Formula & Symmetry & System & Functional & Result \\
\hline
TiCoSi & P$\bar{6}$2m, #189 & [11$\bar{2}$0] axis strained uniaxially by +2.4% & DFT (LDA) & electronic density of states near the Fermi level (within about 0.2 eV) 0.796 states/eV per atom; E(ε) − E(0) 5.935 meV atom⁻¹; applied uniaxial stress (σ > 0 for tension) 5.745 GPa \\
ZrAu$_{2}$Al & P6$_{3}$/mmc, #194 & - & hybrid DFT (HSE06) & electronic density of states near the Fermi level (within about 0.2 eV) 0.366 states/eV per atom \\
HfAlS & P4/nmm & - & r²SCAN-L & electronic density of states near the Fermi level (within about 0.2 eV) 0.324 states/eV per atom \\
Nb$_{4}$Mo & I4/m, #87 & - & DFT-PBEsol & electronic density of states near the Fermi level (within about 0.2 eV) 1.124 states/eV per atom; Voigt–Reuss–Hill shear modulus 41.18 GPa; Young's modulus (Voigt–Reuss–Hill average) 115.5 GPa; elastic tensor component C$_{11}$ 263.4 GPa; elastic tensor component C$_{12}$ 171.1 GPa; elastic tensor component C$_{13}$ 155.1 GPa \\
Ti$_{2}$GeSi$_{2}$ & Immm, #71 & lattice parameters set to Ti$_{2}$PtSi$_{2}$ values & AM05 & electronic density of states near the Fermi level (within about 0.2 eV) 0.685 states/eV per atom \\
Ta$_{4}$Cr & R$\bar{3}$m, #166 & - & DFT-PBEsol & electronic density of states near the Fermi level (within about 0.2 eV) 1.145 states/eV per atom \\
Nb$_{4}$MoC$_{2}$N$_{3}$ & P$\bar{6}$m2, #187 & - & mBEEF & electronic density of states near the Fermi level (within about 0.2 eV) 0.338 states/eV per atom \\
Ni$_{3}$In$_{2}$Se$_{2}$ shandite & - & -0.75% (11$\bar{2}$0) biaxial strain & DFT-PBEsol & electronic density of states near the Fermi level (within about 0.2 eV) 0.531 states/eV per atom; E(ε) − E(0) 0.850 meV atom⁻¹; mean in-plane stress σ$_{∥}$ (positive = tensile) -1.106 GPa \\
YRuPdSi$_{2}$ & I$\bar{4}$m2, #119 & - & AM05 & electronic density of states near the Fermi level (within about 0.2 eV) 0.445 states/eV per atom \\
Pt$_{5}$GaP & P4/mmm, #123 & - & rev-vdW-DF2 & electronic density of states near the Fermi level (within about 0.2 eV) 0.170 states/eV per atom \\
CaMg$_{2}$Ag$_{3}$ & P4/mmm, #123 & - & r²SCAN+SOC & electronic density of states near the Fermi level (within about 0.2 eV) 0.365 states/eV per atom \\
Ba$_{4}$PtP & P2/m, #10 & +1% (010) biaxial strain & DFT (LDA) & electronic density of states near the Fermi level (within about 0.2 eV) 0.701 states/eV per atom \\
fluorite-type platinum dialuminide & - & - & mBEEF & electronic density of states near the Fermi level (within about 0.2 eV) 0.377 states/eV per atom; average electron speed at the Fermi level 10.35 10⁵ m/s \\
L12 HfPt3 & Pm-3m & -2.25% biaxial strain in the (001) plane & SG4 & electronic density of states near the Fermi level (within about 0.2 eV) 0.067 states/eV per atom; E(ε) − E(0) 22.15 meV atom⁻¹; mean in-plane stress σ$_{∥}$ (positive = tensile) -10.40 GPa \\
V$_{3}$Mo$_{3}$Au$_{2}$ & R32, #155 & lattice parameters set to V$_{3}$Mo$_{3}$Ni$_{2}$ values & DFT (r2SCAN) & electronic density of states near the Fermi level (within about 0.2 eV) 1.206 states/eV per atom \\
PbSi$_{3}$ & P$\bar{4}$m2, #115 & - & MS-PBEl & electronic density of states near the Fermi level (within about 0.2 eV) 0.037 states/eV per atom \\